First-principles data

- Ru5ZrSc4 (P4/mmm): MACE-MPA-0 (machine-learned potential) formation energy -0.58 eV per atom
- MnPt7Si2 (I4/mmm), (100) surface, 5.9 Å film: r2SCAN+rVV10 (remark: not the ground state) density of states within about 0.2 eV of the Fermi level 0.542 states/eV per atom, spin polarisation near the Fermi level 1.54 %, largest spin moment on one atom 4.383 μB
- CuLi2As (P-3m1): HSE06 density of states within about 0.4 eV of the Fermi level 0.034 states/eV per atom
- Ni7Nb6, (10-11)-oriented film, ≈8 Å thick, Nb → Ti substitution at the outermost Nb sites: HSE06 density of states within about 0.2 eV of the Fermi level 0.816 states/eV per atom
- MgCdSn2O6 (R3): CAM-B3LYP energy of mixing from CdSnO3 and MgSnO3 in the R-3 structure 11.86 meV/atom
- Al2Ga2NP3 (R3m), (11-20) surface plane, 5.5-Å-thick slab: HISS calculated smallest direct gap 1.721 eV
- InGa3Al2Sb6 (P2), Ge substituting for Ga (6-fold site), 1 in 12: EV93 density of states within about 0.4 eV of the Fermi level 0.377 states/eV per atom
- Ga2PdSc3, (101)-oriented film, ~9 Å thick ({310} of the parent cubic lattice), outermost Ga replaced by Pb: HSE06 work function 3.62 eV